Computed values

- Mo substituting for Al at the Σ5 (310)[001] symmetric tilt grain boundary in L12 Al3Sc, 0.95 solute atoms per nm²: r2SCAN + Landauer transport (remark: this method missed its lab check on pure metals' clean boundaries; may not be converged) solute contribution to the specific grain boundary resistance 0.11 fΩ m², specific resistance 1.90 fΩ m², mean electron reflectivity 52.4 %, area-normalised Landauer conductance, G/A 0.2752 ×10¹⁵ S/m²
- N-containing (011) twin boundary of NiSi (structure type MnP, N in interstitial positions), areal solute density 1.51 atoms/nm²: r2SCAN + Landauer transport (remark: this method missed its lab check on pure metals' clean boundaries; may not be converged) solute contribution to the specific grain boundary resistance 0.48 fΩ m², specific resistance 2.32 fΩ m², mean electron reflectivity 56.6 %, area-normalised Landauer conductance, G/A 0.2444 ×10¹⁵ S/m²
- fcc Cu Σ11 (332)[1-10] symmetric tilt GB with F at the boundary, substitutional solute on the Cu site, 3.34 atoms nm⁻²: LAK + Landauer transport (remark: the same calculation in r2SCAN missed its lab check on pure metals' clean boundaries; the solute changed the boundary's structure; may not be converged) solute contribution to the specific grain boundary resistance 0.323 fΩ m², specific resistance 0.510 fΩ m², mean electron reflectivity 36.4 %, area-normalised Landauer conductance, G/A 0.7133 ×10¹⁵ S/m²
- fcc Ir Σ9 (114)[1-10] symmetrical tilt grain boundary containing Si, substitutional solute on the Ir site, 3.19 atoms nm⁻²: PBEsol with spin–orbit coupling + Landauer transport (remark: the same calculation in r2SCAN missed its lab check on pure metals' clean boundaries; a lower structure may exist; may not be converged) solute contribution to the specific grain boundary resistance 0.075 fΩ m², specific resistance 0.659 fΩ m², mean electron reflectivity 56.2 %, area-normalised Landauer conductance, G/A 0.8533 ×10¹⁵ S/m²
- interstitial F at the 52.2° Σ75 asymmetric GB in bcc Mo with (3 -4 0)/(2 -11 10) planes, stability rank 117 (of 129 sites, from the most stable down) by ML interatomic potential, 0.67 solute atoms per nm² of area: LAK + Landauer transport (remark: the same calculation in r2SCAN missed its lab check on pure metals' clean boundaries) solute contribution to the specific grain boundary resistance 0.045 fΩ m², specific resistance 1.04 fΩ m², electron reflection coefficient R (mean), (3 -4 0) side incidence 54.6 %, electron reflection coefficient R (mean), (2 -11 10) side incidence 53.9 %, area-normalised Landauer conductance, G/A 0.5198 ×10¹⁵ S/m²
- N at the Σ7 (321)[-111] symmetric tilt grain boundary in bcc W, interstitial, 2.66 solute atoms per nm²: r2SCAN + Landauer transport (remark: this method missed its lab check on pure metals' clean boundaries; may not be converged) solute contribution to the specific grain boundary resistance 0.25 fΩ m², specific resistance 1.42 fΩ m², mean electron reflectivity 54.1 %, area-normalised Landauer conductance, G/A 0.3802 ×10¹⁵ S/m²
- oxygen at a Σ5 coincidence-site-lattice symmetric tilt boundary in fcc Al, (210) plane and [001] tilt axis, interstitial solute, areal density 1.12 nm⁻²: r2SCAN + Landauer transport (remark: this method missed its lab check on pure metals' clean boundaries; may not be converged) solute contribution to the specific grain boundary resistance 0.061 fΩ m², specific resistance 0.498 fΩ m², mean electron reflectivity 41.3 %, area-normalised Landauer conductance, G/A 0.8289 ×10¹⁵ S/m²
- substitutional Ag on Al sites at the Σ3 (111)[1-10] STGB in CsCl-structured RuAl, areal solute density 6.49 atoms/nm²: LAK + Landauer transport (remark: the same calculation in r2SCAN missed its lab check on pure metals' clean boundaries; may not be converged) solute contribution to the specific grain boundary resistance -0.64 fΩ m², specific resistance 0.885 fΩ m², mean electron reflectivity 55.2 %, area-normalised Landauer conductance, G/A 0.6235 ×10¹⁵ S/m²